Calculated properties

Al$_3$Ni$_2$Ti in P4/mmm
functional: MS2
energy of formation: -0.58 eV/atom

Pb$_2$Se$_3$ in R$\bar{3}$m
functional: SCAN
remark: doubtful: it includes the strain energy of another functional's geometry
energy of formation: -0.29 eV/atom

ordered W$_{0.8}$Mo$_{0.2}$N in P$\bar{6}$m2
functional: DFT-PBEsol
energy of formation: -0.33 eV/atom

Zn$_3$BeS$_2$Se$_2$ in Amm2
functional: PBEsol+D3(BJ)
remark: doubtful: it includes the strain energy of another functional's geometry
energy of formation: -0.76 eV/atom

TlTeS in P1
functional: WC
energy of formation: -0.15 eV/atom

WHfTiC$_3$ in Imm2
functional: DFT (r2SCAN)
energy of formation: -0.73 eV/atom

PtFrF$_6$ in R$\bar{3}$m
functional: hybrid DFT (HSE06)
remark: doubtful: the cell isn't fully relaxed
energy of formation: -1.72 eV/atom

HfWSn in I4/mmm
functional: r²SCAN+SOC
energy of formation: -0.07 eV/atom

PbAgBaNaSe$_4$ in I$\bar{4}$
functional: optB88-vdW
remark: doubtful: it includes the strain energy of another functional's geometry
energy of formation: -0.86 eV/atom

Hf$_2$SSe$_2$Te in P3m1
functional: BEEF-vdW
energy of formation: -1.26 eV/atom

Rb2TeBr4 in I4/mmm
functional: r²SCAN+SOC
energy of formation: -1.41 eV/atom

Al$_5$GaN$_4$P$_2$ in P3m1
functional: MS1
remark: doubtful: it includes the strain energy of another functional's geometry
energy of formation: -0.86 eV/atom